First-principles data

At the r2SCAN level, MoRe₄N₃ (P6₃/mmc) shows an energy relative to competing phases of 51 meV atom⁻¹ and an electronic density of states at the Fermi level N(EF) of 0.31 per eV per atom.
According to r2SCAN, La₂NiRuO₆ (P2₁/c) has an energy relative to competing phases of -22 meV atom⁻¹.
At the r2SCAN+U level, TlCuO (C2/c) shows an energy relative to competing phases of 12 meV atom⁻¹.
According to r2SCAN+U, CuPd₃O₄ (Pmna) has an energy relative to competing phases of 2 meV atom⁻¹.